r²SCAN predicts that arsenopyrite-type RuSbTe (space group P21/c) has an electrons per atom (filled shells, Te 5s) of 1.7, a band centre from the valence band top (filled shells, Te 5s) of -11.95 eV, an electrons per atom (filled shells, Te 5p) of 4.0 and a band centre from the valence band top (filled shells, Te 5p) of -3.81 eV.
r2SCAN+U predicts that RhNiO4 (space group P2/m, no. 10) has a nearest neighbours (Rh–O) of 1.89 Å and a nearest neighbours (Ni–O) of 1.90 Å.
r2SCAN + spin-orbit coupling predicts that MnFeZn6 (space group P4/mmm) has a magnetic anisotropy constant of -0.47 MJ/m³, a magnetic anisotropy energy of -0.16 meV per magnetic atom and a spin magnetisation of 0.59 T.
r²SCAN gives Ba5Pt2O11 (space group C2/c, no. 15) an elastic constant (C44) of 35.3 GPa, an elastic constant (C55) of 31.9 GPa, an elastic constant (C66) of 35.2 GPa, an elastic constant (C15) of 5.8 GPa, an elastic constant (C25) of 2.1 GPa and an elastic constant (C35) of 7.7 GPa.
r2SCAN+U shifted to the HSE06 gap gives TiSrRbF6 (space group Imma, no. 74) an onset of direct absorption at 1 per μm of 5.40 eV, a theoretical onset above band gap of 2.13 eV, an onset of direct absorption at 10 per μm of 7.91 eV, a direct absorption at 589 nm of 0.00 per μm and an efficiency of an ideal solar cell 0.5 μm thick by direct absorption of 0.2 %.
r2SCAN+rVV10 gives C5H9NOS (space group P21/c) a formation energy of -0.23 eV per atom.
r²SCAN predicts that Sn3Ni2La3 (space group Cmcm, no. 63) has a mean interband ε2 from 800 to 2500 nm of 26.
r²SCAN gives Co12CrV3 (space group P4/mmm, no. 123) a states at the Fermi level per eV per atom of its element (V 3d) of 0.33, a states at the Fermi level per eV per atom of its element (Cr 3d) of 0.46 and a states at the Fermi level per eV per atom of its element (Co 3d) of 0.76.